DFT results

| Compound | Space group | Method | Result |
|---|---|---|---|
| SrAgLiSi$_{2}$ | I-4m2 | SevenNet-l3i5 (machine-learned potential) | second-order elastic constant C$_{44}$ 33.34 GPa; isotropic Poisson ratio (VRH) 0.290; polycrystalline longitudinal sound velocity 4.506 km s⁻¹; transverse acoustic velocity v$_{T}$ in polycrystalline form 2.450 km s⁻¹; Debye temperature from elastic wave velocities 297.5 K |
| CaAl$_{2}$Se$_{4}$ | I-4 | PET-OMat-S (machine-learned potential) | second-order elastic constant C$_{44}$ 15.57 GPa; isotropic Poisson ratio (VRH) 0.319; polycrystalline longitudinal sound velocity 3.055 km s⁻¹; transverse acoustic velocity v$_{T}$ in polycrystalline form 1.576 km s⁻¹; Debye temperature from elastic wave velocities 173.2 K |
| LiPbAs | P4/nmm | DFT (PBEsol) | second-order elastic constant C$_{44}$ 18.52 GPa; isotropic Poisson ratio (VRH) 0.280; polycrystalline longitudinal sound velocity 3.284 km s⁻¹; transverse acoustic velocity v$_{T}$ in polycrystalline form 1.816 km s⁻¹; Debye temperature from elastic wave velocities 216.9 K |
| CdTiSO$_{6}$ | P312 | PET-OMAD-S+D3(BJ) (machine-learned potential) | second-order elastic constant C$_{44}$ 40.95 GPa; isotropic Poisson ratio (VRH) 0.328; polycrystalline longitudinal sound velocity 6.661 km s⁻¹; transverse acoustic velocity v$_{T}$ in polycrystalline form 3.368 km s⁻¹; Debye temperature from elastic wave velocities 512.4 K |
| ZrTaFeAl3 | R3m | PET-OMat-S (machine-learned potential) | second-order elastic constant C$_{44}$ 87.80 GPa; isotropic Poisson ratio (VRH) 0.257; polycrystalline longitudinal sound velocity 5.777 km s⁻¹; transverse acoustic velocity v$_{T}$ in polycrystalline form 3.303 km s⁻¹; Debye temperature from elastic wave velocities 434.6 K |
| SnSi$_{8}$C | R3m | PET-OMat-S (machine-learned potential) | second-order elastic constant C$_{44}$ 37.47 GPa; isotropic Poisson ratio (VRH) 0.281; H$_{V}$ (empirical estimate) 6.256 GPa; polycrystalline longitudinal sound velocity 6.721 km s⁻¹; transverse acoustic velocity v$_{T}$ in polycrystalline form 3.710 km s⁻¹; Debye temperature from elastic wave velocities 456.5 K |
| IrNiCu$_{4}$ | P4/mmm | SevenNet-l3i5 (machine-learned potential) | second-order elastic constant C$_{44}$ 84.90 GPa; isotropic Poisson ratio (VRH) 0.363; polycrystalline longitudinal sound velocity 4.673 km s⁻¹; transverse acoustic velocity v$_{T}$ in polycrystalline form 2.164 km s⁻¹; Debye temperature from elastic wave velocities 315.1 K |
| Ba$_{3}$PtAu$_{2}$P$_{3}$ | R32 | PET-OMat-S (machine-learned potential) | second-order elastic constant C$_{44}$ 25.85 GPa; isotropic Poisson ratio (VRH) 0.305; polycrystalline longitudinal sound velocity 3.612 km s⁻¹; transverse acoustic velocity v$_{T}$ in polycrystalline form 1.914 km s⁻¹; Debye temperature from elastic wave velocities 215.4 K |
| MnFeO$_{3}$ | R3 | SevenNet-0 (machine-learned potential) | second-order elastic constant C$_{44}$ 43.13 GPa; isotropic Poisson ratio (VRH) 0.328; polycrystalline longitudinal sound velocity 5.959 km s⁻¹; transverse acoustic velocity v$_{T}$ in polycrystalline form 3.017 km s⁻¹; Debye temperature from elastic wave velocities 457.6 K |
| BaCuZnGa$_{2}$ | I-4m2 | PET-MAD-S 1.6 (machine-learned potential) | second-order elastic constant C$_{44}$ 29.54 GPa; isotropic Poisson ratio (VRH) 0.294; polycrystalline longitudinal sound velocity 3.639 km s⁻¹; transverse acoustic velocity v$_{T}$ in polycrystalline form 1.966 km s⁻¹; Debye temperature from elastic wave velocities 236.9 K |
| SbGaF$_{6}$ | R-3 | PET-MAD-S 1.6+D3(BJ) (machine-learned potential) | second-order elastic constant C$_{44}$ 42.23 GPa; isotropic Poisson ratio (VRH) 0.161; polycrystalline longitudinal sound velocity 3.506 km s⁻¹; transverse acoustic velocity v$_{T}$ in polycrystalline form 2.229 km s⁻¹; Debye temperature from elastic wave velocities 305.4 K |
| Ru2GaAl | Fm-3m | r2SCAN meta-GGA | second-order elastic constant C$_{44}$ 133.7 GPa; isotropic Poisson ratio (VRH) 0.286; polycrystalline longitudinal sound velocity 6.368 km s⁻¹; transverse acoustic velocity v$_{T}$ in polycrystalline form 3.485 km s⁻¹; Debye temperature from elastic wave velocities 487.3 K |
| HgTl$_{2}$Cl$_{2}$ | I4/mmm | DFT (PBEsol) | second-order elastic constant C$_{44}$ -4.45 GPa |
| HgZn$_{4}$S$_{3}$Se$_{2}$ | R3m | PET-OMAD-S (machine-learned potential) | second-order elastic constant C$_{44}$ 22.82 GPa; isotropic Poisson ratio (VRH) 0.322; polycrystalline longitudinal sound velocity 4.267 km s⁻¹; transverse acoustic velocity v$_{T}$ in polycrystalline form 2.186 km s⁻¹; Debye temperature from elastic wave velocities 262.0 K |
| CdSnSSe | R-3m | DFT (PBEsol) | second-order elastic constant C$_{44}$ 29.66 GPa; isotropic Poisson ratio (VRH) 0.333; polycrystalline longitudinal sound velocity 4.035 km s⁻¹; transverse acoustic velocity v$_{T}$ in polycrystalline form 2.021 km s⁻¹; Debye temperature from elastic wave velocities 237.2 K |
| Cd$_{3}$ZnS$_{3}$Te | P3m1 | DFT (PBEsol) | second-order elastic constant C$_{44}$ 13.07 GPa; isotropic Poisson ratio (VRH) 0.368; polycrystalline longitudinal sound velocity 3.886 km s⁻¹; transverse acoustic velocity v$_{T}$ in polycrystalline form 1.778 km s⁻¹; Debye temperature from elastic wave velocities 202.9 K |
| AlB3N3Sb | R3m | MACE-MPA-0 (machine-learned potential) | second-order elastic constant C$_{44}$ 18.31 GPa; isotropic Poisson ratio (VRH) 0.379 |
| LiBSnO$_{4}$ | I-4 | MACE-MPA-0+D3(BJ) (machine-learned potential) | second-order elastic constant C$_{44}$ 38.82 GPa; isotropic Poisson ratio (VRH) 0.313; polycrystalline longitudinal sound velocity 5.409 km s⁻¹; transverse acoustic velocity v$_{T}$ in polycrystalline form 2.822 km s⁻¹; Debye temperature from elastic wave velocities 422.2 K |
| CaLa$_{2}$SnO | P4/mmm | SevenNet-l3i5 (machine-learned potential) | second-order elastic constant C$_{44}$ 28.80 GPa; isotropic Poisson ratio (VRH) 0.334; polycrystalline longitudinal sound velocity 3.803 km s⁻¹; transverse acoustic velocity v$_{T}$ in polycrystalline form 1.898 km s⁻¹; Debye temperature from elastic wave velocities 216.8 K |
| Zr$_{3}$Mg$_{2}$ | R-3m | MACE-MPA-0 (machine-learned potential) | second-order elastic constant C$_{44}$ 34.35 GPa; isotropic Poisson ratio (VRH) 0.338; polycrystalline longitudinal sound velocity 4.700 km s⁻¹; transverse acoustic velocity v$_{T}$ in polycrystalline form 2.328 km s⁻¹; Debye temperature from elastic wave velocities 276.2 K |
| BaSrPdO2Se | I4/mmm | MACE-MPA-0 (machine-learned potential) | second-order elastic constant C$_{44}$ 9.51 GPa; largest normal-mode wavenumber at the simulation cell's Brillouin-zone center 507.2 cm-1; isotropic Poisson ratio (VRH) 0.333; polycrystalline longitudinal sound velocity 3.746 km s⁻¹; transverse acoustic velocity v$_{T}$ in polycrystalline form 1.873 km s⁻¹; Debye temperature from elastic wave velocities 229.4 K |
| In$_{2}$Ga$_{5}$As$_{7}$ | I-4m2 | PET-OMAD-S (machine-learned potential) | second-order elastic constant C$_{44}$ 41.24 GPa; isotropic Poisson ratio (VRH) 0.278; H$_{V}$ (empirical estimate) 4.733 GPa; polycrystalline longitudinal sound velocity 4.348 km s⁻¹; transverse acoustic velocity v$_{T}$ in polycrystalline form 2.410 km s⁻¹; Debye temperature from elastic wave velocities 276.2 K |
| Ti$_{3}$RhNi$_{2}$ | P4/mmm | HSE06 hybrid DFT | second-order elastic constant C$_{44}$ 3.97 GPa; isotropic Poisson ratio (VRH) 0.440 |
| Pt3Pd3Ge2Si | P-6 | PET-OMAD-S (machine-learned potential) | second-order elastic constant C$_{44}$ 60.79 GPa; isotropic Poisson ratio (VRH) 0.383; polycrystalline longitudinal sound velocity 4.342 km s⁻¹; transverse acoustic velocity v$_{T}$ in polycrystalline form 1.890 km s⁻¹; Debye temperature from elastic wave velocities 258.7 K |
| CdGa$_{2}$SiAs$_{4}$ | I-42m | MACE-MPA-0 (machine-learned potential) | second-order elastic constant C$_{44}$ 36.65 GPa; isotropic Poisson ratio (VRH) 0.318; polycrystalline longitudinal sound velocity 4.443 km s⁻¹; transverse acoustic velocity v$_{T}$ in polycrystalline form 2.296 km s⁻¹; Debye temperature from elastic wave velocities 264.1 K |
| η-Ti$_{3}$N$_{2}$ | - | PET-OMat-S (machine-learned potential) | second-order elastic constant C$_{44}$ 58.68 GPa; isotropic Poisson ratio (VRH) 0.298; polycrystalline longitudinal sound velocity 7.830 km s⁻¹; transverse acoustic velocity v$_{T}$ in polycrystalline form 4.201 km s⁻¹; Debye temperature from elastic wave velocities 621.7 K |
| Hf$_{2}$Sn | I4/mcm | MACE-MPA-0 (machine-learned potential) | second-order elastic constant C$_{44}$ 59.75 GPa; isotropic Poisson ratio (VRH) 0.315; polycrystalline longitudinal sound velocity 3.891 km s⁻¹; transverse acoustic velocity v$_{T}$ in polycrystalline form 2.022 km s⁻¹; Debye temperature from elastic wave velocities 240.7 K |
| Sc$_{3}$TiCu$_{4}$ | P4/mmm | MACE-MPA-0 (machine-learned potential) | second-order elastic constant C$_{44}$ 49.85 GPa; isotropic Poisson ratio (VRH) 0.287; polycrystalline longitudinal sound velocity 5.097 km s⁻¹; transverse acoustic velocity v$_{T}$ in polycrystalline form 2.786 km s⁻¹; Debye temperature from elastic wave velocities 361.9 K |
| LaCdZnAl$_{2}$ | I-4m2 | PET-MAD-S 1.6 (machine-learned potential) | second-order elastic constant C$_{44}$ 46.82 GPa; isotropic Poisson ratio (VRH) 0.298; polycrystalline longitudinal sound velocity 4.644 km s⁻¹; transverse acoustic velocity v$_{T}$ in polycrystalline form 2.490 km s⁻¹; Debye temperature from elastic wave velocities 298.6 K |
| HfTa$_{5}$C$_{6}$ | P-3m1 | PET-OMat-S (machine-learned potential) | second-order elastic constant C$_{44}$ 216.8 GPa; isotropic Poisson ratio (VRH) 0.244; polycrystalline longitudinal sound velocity 6.226 km s⁻¹; transverse acoustic velocity v$_{T}$ in polycrystalline form 3.621 km s⁻¹; Debye temperature from elastic wave velocities 531.2 K |
| Na2SrGeCl6 | R3 | MACE-MPA-0 (machine-learned potential) | second-order elastic constant C$_{44}$ 11.74 GPa; isotropic Poisson ratio (VRH) 0.312; polycrystalline longitudinal sound velocity 3.709 km s⁻¹; transverse acoustic velocity v$_{T}$ in polycrystalline form 1.937 km s⁻¹; Debye temperature from elastic wave velocities 212.4 K |
| Ba$_{2}$PdCu | R3m | MACE-MPA-0 (machine-learned potential) | second-order elastic constant C$_{44}$ 2.97 GPa; isotropic Poisson ratio (VRH) 0.285; polycrystalline longitudinal sound velocity 2.081 km s⁻¹; transverse acoustic velocity v$_{T}$ in polycrystalline form 1.140 km s⁻¹; Debye temperature from elastic wave velocities 111.8 K |